Simulation summary

B2 Ni5 Zn1 [Immm] was studied in r²SCAN, where its width of the photon-energy range with hyperbolic dispersion equals 0.00 eV and its mean imaginary part of the interband dielectric function from 800 to 2500 nm equals 51. Within r²SCAN, orthorhombic LaPd$_{10}$Pt$_{2}$ [Fmmm, #69] is found to have a width of the photon-energy range with hyperbolic dispersion of 0.00 eV and a mean imaginary part of the interband dielectric function from 800 to 2500 nm of 54. Within r²SCAN, LaZn2Ge2 [I4/mmm] is found to have a width of the photon-energy range with hyperbolic dispersion of 0.00 eV and a mean imaginary part of the interband dielectric function from 800 to 2500 nm of 24. Within r²SCAN, Fe5As [Cmmm] is found to have a width of the photon-energy range with hyperbolic dispersion of 0.00 eV and a mean imaginary part of the interband dielectric function from 800 to 2500 nm of 38. orthorhombic Mg$_{3}$RhPd [Cmcm, #63] was studied in r²SCAN, where its width of the photon-energy range with hyperbolic dispersion equals 0.00 eV and its mean imaginary part of the interband dielectric function from 800 to 2500 nm equals 38. Within r²SCAN, rhombohedral CaAg$_{4}$Zn$_{2}$Al [R$\bar{3}$m, #166] is found to have a width of the photon-energy range with hyperbolic dispersion of 0.00 eV and a mean imaginary part of the interband dielectric function from 800 to 2500 nm of 30. orthorhombic LaNi$_{12}$B$_{6}$ [Cmc2$_{1}$, #36] was studied in r²SCAN, where its width of the photon-energy range with hyperbolic dispersion equals 0.00 eV and its mean imaginary part of the interband dielectric function from 800 to 2500 nm equals 45. Within r²SCAN, Ca2RhPt4Ge3 [P-4m2] is found to have a width of the photon-energy range with hyperbolic dispersion of 0.00 eV and a mean imaginary part of the interband dielectric function from 800 to 2500 nm of 40. Within r²SCAN, rhombohedral Mg$_{2}$RhCu$_{3}$ [R$\bar{3}$m, #166] is found to have a width of the photon-energy range with hyperbolic dispersion of 0.00 eV and a mean imaginary part of the interband dielectric function from 800 to 2500 nm of 36. Within r²SCAN, AgAu3InGa [P21/m] is found to have a width of the photon-energy range with hyperbolic dispersion of 0.00 eV and a mean imaginary part of the interband dielectric function from 800 to 2500 nm of 55. orthorhombic Ag$_{2}$Zn$_{7}$ [Cmcm, #63] was studied in r²SCAN, where its width of the photon-energy range with hyperbolic dispersion equals 0.00 eV and its mean imaginary part of the interband dielectric function from 800 to 2500 nm equals 44. tetragonal La$_{2}$Au$_{4}$InAl$_{3}$ [P$\bar{4}$m2, #115] was studied in r²SCAN, where its width of the photon-energy range with hyperbolic dispersion equals 0.00 eV and its mean imaginary part of the interband dielectric function from 800 to 2500 nm equals 29. Within r2SCAN+rVV10, monoclinic Ca$_{2}$InBi$_{3}$ [C2/c, #15] is found to have a width of the photon-energy range with hyperbolic dispersion of 0.00 eV and a mean imaginary part of the interband dielectric function from 800 to 2500 nm of 41. tetragonal Ca$_{2}$Au$_{4}$ZnGa$_{3}$ [P$\bar{4}$m2, #115] was studied in r²SCAN, where its width of the photon-energy range with hyperbolic dispersion equals 0.00 eV and its mean imaginary part of the interband dielectric function from 800 to 2500 nm equals 39. CaY2Zn3 [P4/mmm] was studied in r²SCAN, where its width of the photon-energy range with hyperbolic dispersion equals 0.00 eV and its mean imaginary part of the interband dielectric function from 800 to 2500 nm equals 23. tetragonal CaRhIrSn$_{2}$ [P4/nmm, #129] was studied in r²SCAN, where its width of the photon-energy range with hyperbolic dispersion equals 0.00 eV and its mean imaginary part of the interband dielectric function from 800 to 2500 nm equals 44. Within r²SCAN, monoclinic Y$_{2}$PtSn [P2$_{1}$/m, #11] is found to have a width of the photon-energy range with hyperbolic dispersion of 0.02 eV and a mean imaginary part of the interband dielectric function from 800 to 2500 nm of 28. tetragonal Mg$_{2}$TaAl$_{5}$ [I4/mmm, #139] was studied in r²SCAN, where its width of the photon-energy range with hyperbolic dispersion equals 0.00 eV and its mean imaginary part of the interband dielectric function from 800 to 2500 nm equals 38. trigonal ZnGa$_{8}$Al$_{6}$ [P$\bar{3}$, #147] was studied in r²SCAN, where its width of the photon-energy range with hyperbolic dispersion equals 0.00 eV and its mean imaginary part of the interband dielectric function from 800 to 2500 nm equals 91. Within r²SCAN, NbVAs [Pnma] is found to have a width of the photon-energy range with hyperbolic dispersion of 0.00 eV and a mean imaginary part of the interband dielectric function from 800 to 2500 nm of 46. Within r²SCAN, tetragonal YPd$_{2}$Sn$_{2}$ [P4/nmm, #129] is found to have a width of the photon-energy range with hyperbolic dispersion of 0.00 eV and a mean imaginary part of the interband dielectric function from 800 to 2500 nm of 23. Within r²SCAN, tetragonal Co$_{8}$In [I4/mmm, #139] is found to have a width of the photon-energy range with hyperbolic dispersion of 0.00 eV and a mean imaginary part of the interband dielectric function from 800 to 2500 nm of 43. Within r²SCAN, monoclinic Ir$_{3}$In$_{2}$Sn$_{2}$ [C2/m, #12] is found to have a width of the photon-energy range with hyperbolic dispersion of 0.00 eV and a mean imaginary part of the interband dielectric function from 800 to 2500 nm of 38. Within r²SCAN, monoclinic Ca$_{2}$AuGa$_{2}$ [C2/m, #12] is found to have a width of the photon-energy range with hyperbolic dispersion of 0.00 eV and a mean imaginary part of the interband dielectric function from 800 to 2500 nm of 32. Within r2SCAN+rVV10, tetragonal La$_{2}$RhAgBi$_{4}$ [P$\bar{4}$m2, #115] is found to have a width of the photon-energy range with hyperbolic dispersion of 0.00 eV and a mean imaginary part of the interband dielectric function from 800 to 2500 nm of 36. Sc2ZrIr9 [P4/mmm] was studied in r²SCAN, where its width of the photon-energy range with hyperbolic dispersion equals 0.00 eV and its mean imaginary part of the interband dielectric function from 800 to 2500 nm equals 52. Within r²SCAN, orthorhombic YCu$_{2}$GaAl [Imm2, #44] is found to have a width of the photon-energy range with hyperbolic dispersion of 0.00 eV and a mean imaginary part of the interband dielectric function from 800 to 2500 nm of 29. Within r²SCAN, trigonal Sr$_{2}$Pd$_{9}$Sn$_{4}$ [P$\bar{3}$m1, #164] is found to have a width of the photon-energy range with hyperbolic dispersion of 0.00 eV and a mean imaginary part of the interband dielectric function from 800 to 2500 nm of 24. tetragonal Fe$_{3}$Ni [I4/mmm, #139] was studied in r²SCAN, where its width of the photon-energy range with hyperbolic dispersion equals 0.00 eV and its mean imaginary part of the interband dielectric function from 800 to 2500 nm equals 25. Au5Ga4 [I4/m] was studied in r²SCAN, where its width of the photon-energy range with hyperbolic dispersion equals 0.00 eV and its mean imaginary part of the interband dielectric function from 800 to 2500 nm equals 55. Within r²SCAN, BaPt2ZnIn [I-4m2] is found to have a width of the photon-energy range with hyperbolic dispersion of 0.00 eV and a mean imaginary part of the interband dielectric function from 800 to 2500 nm of 26. Within r²SCAN, Ba2PtAgZn [P21/m] is found to have a width of the photon-energy range with hyperbolic dispersion of 0.00 eV and a mean imaginary part of the interband dielectric function from 800 to 2500 nm of 29.